DFT results

alpha-Al2O3 (R-3c), C on O's site next to Ga on Al's site, in its lowest form at each charge by DFT (r2SCAN) (remark: the supercell may bias an open shell's anisotropy; not checked against measurements) -> lowest principal value of the elastic dipole (positive if it expands the crystal) (charge 0) 9.8 eV, middle principal value of the elastic dipole (positive if it expands the crystal) (charge 0) 9.9 eV, highest principal value of the elastic dipole (positive if it expands the crystal) (charge 0) 19.2 eV